Within r²SCAN, CaCu(CO3)2 [P-1] is found to have a formation energy per atom of -1.8 eV/atom.
Within HSE06, Ba(BF4)2 [C2/m] is found to have a calculated direct gap Eg^dir of 10.64 eV.